Simulation summary

Compound, Symmetry, Functional, ΔEf [eV per atom], measured
rhombohedral Ba2PCl, R-3m, r2SCAN meta-GGA, -1.97, -
trigonal lithium sulfide (Li3S2), P-3m1, r2SCAN meta-GGA, -1.28, -
fluorite-type copper dialuminide, -, r2SCAN+rVV10, -0.20, CuAl2 (I4/mcm): formation enthalpy -9.75 kcal/mol (298 K)
tetragonal PdP4S4, P4_2/n, r2SCAN+rVV10, -0.15, -
orthorhombic intermetallic NaSr2Pt2, Immm, r2SCAN meta-GGA, -0.66, -
rhombohedral barium copper hydride (BaCuH), R-3m, r2SCAN+rVV10, -0.23, -
trigonal strontium hexaborate (SrB6O10), P3_1, r2SCAN+rVV10, -2.65, -
tetragonal potassium gold sulfide (K3AuS3), P4_2/mnm, r2SCAN+rVV10, -0.92, -
tetragonal Cu2IBr, P-4m2, rev-vdW-DF2, -0.18, -
cubic intermetallic AuGaAl, F-43m, GGA-PBEsol, -0.35, -
LaH, R-3m, r2SCAN+rVV10, -0.44, -
Th2Al2C3, Pnnm, r2SCAN meta-GGA, -0.46, -